Within DD-r²SCAN, interstitial sodium neighboring a carbon atom occupying a silicon lattice site (Na_i–C_Si) in α-quartz SiO2 in P3_221 (in its lowest form at each charge) (remark: the pair may not be bound; the supercell may bias an open shell's anisotropy; not checked against measurements) is found to have a strain derivative of the defect formation energy, dE_f/dε, for biaxial tension in the (001) plane, q = +2, EF at the VBM of 7 meV/%, a minimum ∂E_form/∂ε over orientations, uniaxial tension along [100] with lateral relaxation, charge state +2, Fermi level at Ev of -41 meV/% and a strain coefficient of the formation energy (tension positive) for uniaxial loading along [100] with free lateral relaxation, most positive over orientations, charge +2, Fermi level at EV of 79 meV/%.